Calculated properties

Q: What does HSE06+D3(BJ) give for Se (selenium) [No. 136]?
A: The calculated band gap is 0.0 eV.
In the lab, Se (grey selenium) shows a band gap of 1.8 eV (300 K).

Q: What does revTPSS give for PbBi2Te2Se2 [P2/m] (-1.5% uniaxial strain along [100])?
A: The calculated band gap is 0.3 eV.